First-principles data

## RuRh4Ga5 (R-3m, #166)
r2SCAN results
remark: the crystal is unstable
energy required to release solid Ga: 0.96 eV per atom